According to r²SCAN, TaAu5(100) (space group C2/m, No. 12) (6.0 Å thick) has a surface energy of 1.02 J m⁻².
According to r²SCAN+rVV10+SOC, the (010) surface of Pb3SnSe2Te2 (space group Cm) (8.8 Å film) (remark: doubtful: it includes the strain energy of another functional's geometry) has a surface energy of 0.36 J m⁻².
According to WC, KNaPdSe2(110) (space group Cmc2_1, No. 36) (3.6 Å thick) (remark: doubtful: it includes the strain energy of another functional's geometry) has a surface energy of 0.62 J m⁻².
According to SevenNet-0 (machine-learned potential), the (101) surface of Ti2Ni (space group I4/mcm) (13.2 Å film) has a surface energy of 1.75 J m⁻².